Simulation summary

At the HSE06-D3(BJ)//r²SCAN+rVV10 with a CCSD(T) cluster correction level, the etch step (*O)3Si(CH3) + H2O(g) → (*O)3Si(OH) + CH4(g) (H2O replacing CH3) on amorphous SiO2 with 4.1 Si-CH3 per nm² (at the Si that starts bonded to O at 1.62, O at 1.64, O at 1.67 and C at 1.85 Å, whose 1.85 Å bond breaks, 1.45 nm² cell) (remark: r2SCAN+rVV10 missed its lab check on barriers; may include the release of crowding strain; one patch of a glass that a learned potential made; one site of one small amorphous model) shows an activation barrier (from the adsorbed state) of 2.34 eV, a transition-state energy (relative to the separated reactants) of 2.01 eV and a reverse barrier (from the adsorbed products) of 3.46 eV.
At the HSE06-D3(BJ)//r²SCAN+rVV10 level, the reaction PH3(g) → PH2* + H* (dissociative adsorption) at the two atoms of one dimer (bare Si and bare Si) on Cl-terminated Si(001)-(2×1) except at the reaction site (slab model with a 2.36 nm² lateral cell) (remark: r2SCAN+rVV10 missed its lab check on barriers) shows an activation barrier (from the adsorbed state) of 0.76 eV, a transition-state energy (relative to the separated reactants) of -0.87 eV and a reverse barrier of 1.74 eV.